PET-MAD-S 1.6 (machine-learned potential) predicts that the Sc-Zr-Zn compound Sc4ZrZn (space group P4/mmm, tetragonal) has a C44 of 42.25 GPa, a Poisson's ratio νH in the Hill approximation of 0.276, a polycrystalline P-wave velocity of 4.804 km/s, a transverse sound velocity vt of the polycrystalline aggregate of 2.671 km/s and a Debye characteristic temperature from elastic data of 312.2 K.
PET-OMat-S (machine-learned potential) gives Hf2Zr2Ti3N7 (hafnium zirconium titanium nitride) (space group R3m, rhombohedral) a C44 of 166.3 GPa and a Poisson's ratio νH in the Hill approximation of 0.256.
MACE-MPA-0 (machine-learned potential) gives Mn2Ga3 (space group P4/m) a C44 of 53.68 GPa, a Poisson's ratio νH in the Hill approximation of 0.301, a polycrystalline P-wave velocity of 4.430 km/s, a transverse sound velocity vt of the polycrystalline aggregate of 2.363 km/s and a Debye characteristic temperature from elastic data of 323.8 K.
PET-OMat-S (machine-learned potential) predicts that the Ta-Rh compound Ta8Rh (space group I4/mmm, tetragonal) has a C44 of 56.24 GPa, a Poisson's ratio νH in the Hill approximation of 0.375, a polycrystalline P-wave velocity of 4.102 km/s, a transverse sound velocity vt of the polycrystalline aggregate of 1.835 km/s and a Debye characteristic temperature from elastic data of 236.4 K.